## galena (lead(II) sulfide) in Fm-3m, C interstitial (C$_{\mathrm{i}}$)
DD-RSH-CAM results
remark: a lower state may be missing; a charge may not be stable; a further charge may be stable; this method missed its lab check
highest stable charge state: 4 e
lowest stable defect charge state: -2 e